Computed values

Formula  System  Theory  Remark  Result
regular C-C bond plus Cl near the SiO2-on-4H-SiC interface, polar faces, model 4  interface 1 (SiO2 on the silicon face, (0001), of 4H-SiC), 1.1 Å into the 4H-SiC  hybrid DFT (HSE06)  one site in one model; the passivant doesn't stay bonded at the defect; its depth differs with its charge  M_tot (spin) for charge state -1 0.00 μB; minimum bond length at the Cl atom (Cl–Si bond), charge state -1 2.421 angstrom; intrinsic atomic orbital (IAO) partial charge of Cl in charge state -1 -0.54 e
vacant O site near the interface of orthorhombic-phase HfO2(100) on amorphous Al2O3  4.6 Å deep on the o-HfO2 side of interface 2, site bound to 3 Hf  hybrid DFT (HSE06)  one site in one model  M_tot (spin) for charge state +1 1 μB; minimum Hf–Hf distance across the vacancy (q = +1) 3.62 angstrom; highest Hirshfeld atomic spin density, on Hf, q = +1 0.28 μB
oxygen vacancy (V_O) in the vicinity of the SiO2/Si(111) interface  z = 2.4 Å into a-SiO2 (z = 0 at interface 1), bonding neighbors: 2 Si  hybrid DFT (HSE06)  one site in one model  M_tot (spin) for charge state 0 0.00 μB; minimum Si–Si distance across the vacancy (q = 0) 2.42 angstrom
interstitial O near the interface of amorphous HfO2 on amorphous SiO2  5.0 Å into the amorphous SiO2 from interface 1, bonded to 1 O + 1 Si at charge 0, bonded to 2 Si at charge -2  hybrid DFT (HSE06)  one site in one model  M_tot (spin) for charge state 0 0.00 μB; O–O bond length, the shortest bond of the O atom, in charge state 0 1.447 angstrom; intrinsic atomic orbital (IAO) partial charge of O in charge state 0 -0.49 e
H interstitial near the HfSiO4–Si(001) interface  lower Si(001)/a-HfSiO4 interface 2, 0.2 Å into the HfSiO4, coordinated to 1 O at q = +1, to 1 Si at q = -1  hybrid DFT (HSE06)  one site in one model  M_tot (spin) for charge state 0 1 μB; minimum bond length at the H atom (H–Si bond), charge state 0 1.479 angstrom; intrinsic atomic orbital (IAO) partial charge of H in charge state 0 -0.13 e; highest Hirshfeld atomic spin density, on Si, q = 0 0.47 μB
interstitial hydrogen close to the interface between Al2SiO5 and GaN(0001)  z = 1.8 Å into the a-Al2SiO5 from interface 1, GaN Ga face (0001) against amorphous Al2SiO5, coordination 1 O (q = +1) and 1 Si (q = -1)  hybrid DFT (HSE06)  one site in one model  M_tot (spin) for charge state -1 0.00 μB; minimum bond length at the H atom (H–Si bond), charge state -1 1.444 angstrom; intrinsic atomic orbital (IAO) partial charge of H in charge state -1 -0.13 e